Computed values

Calculations on monoclinic ordered In0.75Al0.25P0.5As0.5 (Cm) (ε_biax = -1% in the (001) plane) with PW91 yield a CBM effective mass of 0.06 mₑ.

With DFT-PBEsol, we obtain for orthorhombic TaNbS5 (Pmm2) a CBM effective mass of 0.75 mₑ.

With rSCAN, we obtain for monoclinic ordered Sn0.75Ge0.25O2 (P2) (+2% strain applied along the [010] axis) a CBM effective mass of 0.21 mₑ.

With DFT-PBEsol, we obtain for monoclinic Sc3InGa2N6 (Cm) a CBM effective mass of 0.46 mₑ.

Calculations on tetragonal Ga2AlPAs2 (I-4m2) with PBE+D3(BJ) yield a CBM effective mass of 0.08 mₑ.

Calculations on CaFCl (P4/nmm) (+1.5% biaxial strain in the (001) plane) with DFT (LDA) yield a CBM effective mass of 0.59 mₑ.

With DFT-PBEsol, we obtain for hexagonal ordered W0.75Mo0.25Te2 (P-6m2) a CBM effective mass of 0.48 mₑ.

Calculations on T2-MgAl2C2 ((0001) biaxial strain, ε∥ = +2.4%, ε⊥ = 0) with DFT-PBE yield a CBM effective mass of 0.37 mₑ.